Simulation summary

amorphous InGaZnO_x (In/Ga/Zn molar ratio 2/3/1), O atom (bonded to 2 Ga and 1 Zn; 2.65 Å from the defect) at an O vacancy (charge +2; the missing O was bonded to 1 In, 2 Ga and 1 Zn; nearest metals Zn at 2.2 Å, Ga at 2.3 Å, Ga at 2.3 Å, In at 2.5 Å and Ga at 3.3 Å) by HSE06 on r2SCAN geometries (remark: such values missed their lab check; a learned potential made the glass; includes a lasting rearrangement of the glass) => ¹⁷O quadrupole coupling constant (C_Q) 5.34 MHz
zircon (ZrSiO4), yttrium-for-zirconium substitution paired with a fluorine-for-oxygen substitution, charge +1, spin 1/2, about C1 symmetry, nucleus: F with 1 Si at 1.66 Å, 1 Y at 2.34 Å and 1 Zr at 2.57 Å, part of the defect, 3.02 Å from the atom with the most spin by hybrid DFT (HSE06) (remark: in a test radical the isotropic part was over 25% off the all-electron value) => smallest-magnitude ¹⁹F HFC tensor principal component 5.61 MHz, principal fluorine-19 hyperfine coupling of intermediate magnitude -6.37 MHz, principal value of A(¹⁹F) with the largest magnitude -7.19 MHz, core-electron contribution A_1c to the ¹⁹F Fermi contact term -1.66 MHz
gas-phase ion-pair formation e⁻ + Hdmap → CH3CH(CH2)OH⁻ + NMe2⁺ (rearranged) + e⁻, parent molecule: 1-dimethylamino-2-propanol by B2GP-PLYP-D3(BJ)//ωB97X-D3(BJ) (remark: not checked against measurements) => thermochemical reaction threshold ΔE(0 K) 8.54 eV
SiMe4 adsorbed on Si(100)-(2×1), with one NH2 and one H on each dimer, and every NH2 on the same side of the row, intact molecule, surface coverage 0.85 nm^-2 by r2SCAN+rVV10 (remark: not checked against measurements) => E_slab+ads − E_slab − E_ads,free -0.37 eV
NH2/NH-terminated β-Si3N4(0001) (6.0 and 6.0 nm⁻², respectively), etch step (*N)2SiF2 + HF(g) + HF(g) → (*N)SiF3 + *NH + HF(g) (HF breaking the Si-N back bond, with a second HF as the proton's relay; once the site has reacted with 1 HF; the site also has a dative bond to *NH2), 1.50 nm² surface cell by RPBE//r2SCAN+rVV10 (remark: not checked against measurements) => overall reaction energy, separated reactants to separated products 0.36 eV, ΔE from separated reactants to adsorbed products, prior to desorption 0.11 eV
Al3Ru2 in I4/mmm, #139, free-standing (110) nanofilm (thickness 0.22 nm), 1-atomic-layer slab, [1-1-1] transport direction, 300 K by PBEsol on rescaled r2SCAN geometries (remark: not checked against measurements) => ballistic conductance per unit width for a Fermi level shift of -0.2 eV 2.76 G₀/nm, ballistic conductance per unit width for a Fermi level shift of -0.1 eV 2.59 G₀/nm, ballistic conductance per unit width for a Fermi level shift of +0.1 eV 2.24 G₀/nm, ballistic conductance per unit width for a Fermi level shift of +0.2 eV 2.07 G₀/nm
a bilayer of HfSSe (Se-Hf-S from the bottom) on HfS2 sliding from AbC AbC to AbC BcA stacking, sites lettered from the bottom, anions in capitals, strained to a common lattice by rev-vdW-DF2 (remark: not checked against measurements) => lattice constant a 3.645 Å, change in the electrostatic potential jump, upper minus lower vacuum 33.6 mV, magnitude of ΔP_2D/2 on switching (out-of-plane dipole per unit area) 0.149 pC/m
gaseous GeH3(hmds)⁺, doublet, cation of: (bis(trimethylsilyl)amino)germane by ωB97X-D3(BJ) => Ge–H distance (center to ligand) 1.525 Å, Ge-N internuclear distance 1.917 Å, smallest ∠(H–Ge–H) 113 deg, maximum H-Ge-H angle 114 deg, narrowest H–Ge–N angle 104 deg, widest angle at germanium between Ge–H and Ge–N bonds 107 deg